{"compound": "KGdMgSe3", "space_group": "Cmcm", "method": "r2SCAN+rVV10", "absolute value of eQV_zz/h at the gadolinium nucleus [MHz]": 309, "max. NQR freq. (Gd) [MHz]": 158, "principal component of the electric field gradient at the magnesium site [×10²¹ V/m²]": -1.17, "EFG asymmetry (Mg)": 0.02, "absolute value of eQV_zz/h at the magnesium nucleus [MHz]": 5.61, "max. NQR freq. (Mg) [MHz]": 1.68}
{"compound": "BaCuZnSn2", "space_group": "I-4m2", "method": "r2SCAN meta-GGA", "absolute value of eQV_zz/h at the copper nucleus [MHz]": 9.51, "max. NQR freq. (Cu) [MHz]": 4.76, "principal component of the electric field gradient at the zinc site [×10²¹ V/m²]": -2.22, "EFG asymmetry (Zn)": 0.00, "absolute value of eQV_zz/h at the zinc nucleus [MHz]": 6.55, "max. NQR freq. (Zn) [MHz]": 1.96}
{"compound": "ScAu2Sb", "space_group": "P4/mmm", "method": "r2SCAN meta-GGA", "absolute value of eQV_zz/h at the antimony nucleus [MHz]": 591, "max. NQR freq. (Sb) [MHz]": 177}
{"compound": "BaSrIrGe", "space_group": "R3m", "method": "r2SCAN+rVV10", "absolute value of eQV_zz/h at the strontium nucleus [MHz]": 14.3, "max. NQR freq. (Sr) [MHz]": 2.38, "principal component of the electric field gradient at the germanium site [×10²¹ V/m²]": 10.9, "EFG asymmetry (Ge)": 0.00, "absolute value of eQV_zz/h at the germanium nucleus [MHz]": 51.8, "max. NQR freq. (Ge) [MHz]": 8.63}